| formula | symmetry | functional | net magnetic moment [μB per atom] |
|---|---|---|---|
| rhombohedral LiCo₃CrS₅ | R3̄m, no. 166 | r²SCAN | 0.00 |
| D022-scandium trialuminide | - | r²SCAN | 0.00 |